Computed values

| Compound | System | Method | Shortest Sc–C interatomic distance [Å] | Sc–O distance [Å] |
|---|---|---|---|---|
| gaseous ScEt2(OH)⁻ | doublet, rearranged, anion of: diethyl(hydroxo)scandium | ωB97X-D3(BJ) | 2.252 | 1.923 |